First-principles data

At the MACE-MPA-0 (machine-learned potential) level, a neutral missing Ti atom (site 2 of 2) in titanium antimonide (Ti₃Sb) (space group I4/mmm) (36-atom cell, Ti-rich) shows a formation energy of 1.27 eV.

According to MACE-MPA-0 (machine-learned potential), a neutral Mn vacancy in VMnGaC (space group P-3m1) (32-atom cell, from the pure elements) has a formation energy of 1.83 eV.

At the hybrid DFT (HSE06) level, a neutral missing La atom in intermetallic LaRhAl₅ (space group P4/mmm) (28-atom cell, from the pure elements) (remark: doubtful: it includes the strain energy of another functional's geometry) shows a formation energy of 3.63 eV.

According to r2SCAN+SOC, a neutral W-on-Nb antisite defect (site 1 of 5) in intermetallic Nb₁₄WZn (space group P4/mmm) (32-atom cell, from the pure elements) (remark: doubtful: it includes the strain energy of another functional's geometry) has a formation energy of 0.03 eV.